Simulation summary

Mg2HgS3 (space group Fdd2) was studied in r²SCAN, where its shear modulus G equals 19 GPa and its Young's modulus E equals 51 GPa.
tetragonal Ca2LaZn (space group I4/mmm, #139) was studied in r2SCAN+rVV10, where its shear modulus G equals 18 GPa and its Young's modulus E equals 44 GPa.
Within r2SCAN+rVV10, rhombohedral Cd3In2Te6 (space group R3, #146) is found to have a shear modulus G of 13 GPa and a Young's modulus E of 34 GPa.
Within r2SCAN+rVV10, cubic MgAg2Zn (space group Fm-3m, #225) is found to have a shear modulus G of 30 GPa and a Young's modulus E of 81 GPa.
tetragonal CdZn4Se4S (space group I-4, #82) was studied in r2SCAN+rVV10, where its shear modulus G equals 27 GPa and its Young's modulus E equals 71 GPa.
orthorhombic Na2Au3Ga5 (space group Cmc2_1, #36) was studied in r²SCAN, where its shear modulus G equals 15 GPa and its Young's modulus E equals 43 GPa.
Within r²SCAN, orthorhombic HoFeAl (space group Amm2, #38) is found to have a shear modulus G of 57 GPa and a Young's modulus E of 141 GPa.
orthorhombic Sc6GaSi2 (space group Immm, #71) was studied in r²SCAN, where its shear modulus G equals 53 GPa and its Young's modulus E equals 130 GPa.
Within r²SCAN, hexagonal tantalum nitride (TaN) (space group P6_3/mmc, #194) is found to have a shear modulus G of 160 GPa and a Young's modulus E of 415 GPa. Experiment gives TaN (hexagonal) a Young's modulus of 590 GPa.
cubic thallium hexachlorostannate (Tl2SnCl6) (space group Fm-3m, #225) was studied in r2SCAN+rVV10, where its shear modulus G equals 12 GPa and its Young's modulus E equals 30 GPa.
tetragonal KPd4Sn2 (space group I4/mcm, #140) was studied in r²SCAN, where its shear modulus G equals 20 GPa and its Young's modulus E equals 56 GPa.
cubic LiTi16Fe15 (space group Fm-3m, #225) was studied in r²SCAN, where its shear modulus G equals 110 GPa and its Young's modulus E equals 277 GPa.
MnAl31Bi16P16 (space group C2) was studied in r2SCAN+rVV10, where its shear modulus G equals 34 GPa and its Young's modulus E equals 86 GPa.
Within r2SCAN+rVV10, double perovskite Sr2LuBiO6 is found to have a shear modulus G of 74 GPa and a Young's modulus E of 188 GPa.
ZnGaAsS (space group R3m) was studied in r2SCAN+rVV10, where its shear modulus G equals 42 GPa and its Young's modulus E equals 106 GPa.
cubic Sc3HgO (space group Pm-3m, #221) was studied in r2SCAN+rVV10, where its shear modulus G equals 85 GPa and its Young's modulus E equals 205 GPa.
Within r²SCAN, TiNbAs (space group Pnma) is found to have a shear modulus G of 90 GPa and a Young's modulus E of 228 GPa.
orthorhombic Cu2GeSe2S (space group Imm2, #44) was studied in r²SCAN, where its shear modulus G equals 30 GPa and its Young's modulus E equals 79 GPa.
Within r2SCAN+rVV10, hexagonal potassium calcium carbonate fluoride (KCa(CO3)F) (space group P-6m2, #187) is found to have a shear modulus G of 32 GPa and a Young's modulus E of 83 GPa.
hexagonal CaPdIn (space group P-62m, #189) was studied in r²SCAN, where its shear modulus G equals 22 GPa and its Young's modulus E equals 60 GPa.
Within r2SCAN+rVV10, triclinic barium hexafluoroantimonate (BaSb2F12) (space group P-1, #2) is found to have a shear modulus G of 17 GPa and a Young's modulus E of 43 GPa.
Within r²SCAN, monoclinic Ni13In9 (space group C2/m, #12) is found to have a shear modulus G of 53 GPa and a Young's modulus E of 142 GPa.
Within r²SCAN, Ca2Sb2O7 (space group Imma) is found to have a shear modulus G of 96 GPa and a Young's modulus E of 240 GPa.
tetragonal Zr5MnSb2 (space group I4/mcm, #140) was studied in r²SCAN, where its shear modulus G equals 60 GPa and its Young's modulus E equals 153 GPa.
Ba2Pd9Sb3 (space group C2/c) was studied in r²SCAN, where its shear modulus G equals 29 GPa and its Young's modulus E equals 78 GPa.
Sr23Hf4SnO32 (space group Cmmm) was studied in r²SCAN, where its shear modulus G equals 58 GPa and its Young's modulus E equals 144 GPa.
tetragonal BaAgSF (space group P4/nmm, #129) was studied in r2SCAN+rVV10, where its shear modulus G equals 28 GPa and its Young's modulus E equals 74 GPa.
Within r²SCAN, triclinic Hf15SnO32 (space group P1, #1) is found to have a shear modulus G of 98 GPa and a Young's modulus E of 254 GPa.
Within r²SCAN, tetragonal LiMg24Ni7O32 (space group P4/mmm, #123) is found to have a shear modulus G of 127 GPa and a Young's modulus E of 306 GPa.
orthorhombic YAsTe (space group Pnma, #62) was studied in r²SCAN, where its shear modulus G equals 45 GPa and its Young's modulus E equals 112 GPa.
Within r²SCAN, hexagonal HoMgCu (space group P-62m, #189) is found to have a shear modulus G of 23 GPa and a Young's modulus E of 61.8 GPa.
PrVO3 (space group Pnma) was studied in r2SCAN+rVV10, where its shear modulus G equals 75 GPa and its Young's modulus E equals 198 GPa.